Calculated properties

crystal & symmetry & theory & volume [Å³/atom] \\
\hline
KBaHgAs & F$\bar{4}$3m & PET-OMAD-S (machine-learned potential) & 30.8 \\
Mg$_{2}$Hf$_{2}$Pd & I4/mmm & HISS & 20.5 \\
In5AsP2SO2 & Pmm2 & MACE-MPA-0+D3(BJ) (machine-learned potential) & 24.6 \\
Ag$_{2}$HgGeSe$_{3}$Te & Cm & DFT (PBEsol) & 27.0 \\